hexagonal La2O3 (P-3m1), N on O's site next to Zr on La's site, charge +3, spin 1/2, on the O site with 4 La at a mean 2.39 Å, about C1 symmetry, nucleus: La with 6 O at 2.33 to 2.74 Å and 1 N at 2.57 Å, 2.57 Å from the atom with the most spin | r2SCAN on HSE06 geometries (remark: the isotropic part lacks core polarization) | ¹³⁹La isotropic hyperfine coupling constant: -11.0 MHz | anisotropic ¹³⁹La hyperfine coupling constant b (A∥ = a + 2b): 1.55 MHz
monoclinic HfO2 (No. 14), copper-lanthanum pair (Cu_{i}–La_{Hf}), charge +1, spin 1/2, about C1 symmetry, nucleus: La with 7 O at 2.23 to 2.46 Å, part of the defect, 3.07 Å from the atom with the most spin | DD-PBE0 on HSE06 geometries (remark: hardly checked against measurements for such a metal; the isotropic part lacks core polarization) | ¹³⁹La isotropic hyperfine coupling constant: -4.55 MHz | anisotropic ¹³⁹La hyperfine coupling constant b (A∥ = a + 2b): 0.55 MHz
HfZrO4 (Pc), Al on Zr's site next to La on Hf's site, polar orthorhombic phase, Hf and Zr in alternate (001) planes, charge -1, spin 1/2, about C1 symmetry, nucleus: La with 8 O at 2.32 to 2.77 Å, part of the defect, 2.49 Å from the atom with the most spin | DD-PBE0 on HSE06 geometries (remark: this charge is never the stable one; the isotropic part lacks core polarization) | ¹³⁹La isotropic hyperfine coupling constant: 42.2 MHz | anisotropic ¹³⁹La hyperfine coupling constant b (A∥ = a + 2b): 18.5 MHz
alpha-Al2O3 (R-3c), Hf on Al's site next to La on Al's site, charge +2, spin 1/2, about C1 symmetry, nucleus: La with 11 O at 2.13 to 3.06 Å, part of the defect, 4.13 Å from the atom with the most spin | r2SCAN on HSE06 geometries (remark: the isotropic part lacks core polarization) | ¹³⁹La isotropic hyperfine coupling constant: 40.4 MHz | anisotropic ¹³⁹La hyperfine coupling constant b (A∥ = a + 2b): 59.1 MHz